Simulation summary

| Compound | Space group | System | measured | Functional | Computed direct band gap [eV] |
|---|---|---|---|---|---|
| Cu₂CdGeSeTe₃(010) slab | Cm, #8 | 12.8 Å slab | - | HSE | 1.180 |
| KNa₂P | Fm3̄m, #225 | - | - | vdW-DF-cx | 1.096 |
| MnAlSi | I4mm, #107 | - | - | HSE06+SOC | 2.311 |
| Ca₂SnO₄(100) slab | Pbam, #55 | 5.7 Å slab | bulk Ca2SnO4 (Pbam): band gap = 5.05 eV | HSE12s | 2.983 |